{"formula": "aqueous oxidation of the Ge-H bond of GeH(GeH3)2-H (a cluster model of germanium) by peracetic acid with HF", "case": "concerted oxidation pathway, 3 extra explicit waters, 1 mol L⁻¹ pre-associated etchant", "xc": "ωB97M-V/SMD//B3LYP-D4", "remark": "this method missed its lab check", "reactant-complex free energy at 25 °C, referenced to the free reactants [kJ/mol]": 20.3, "ΔG_PC relative to isolated reactants (T = 25 °C) [kJ/mol]": -341.4}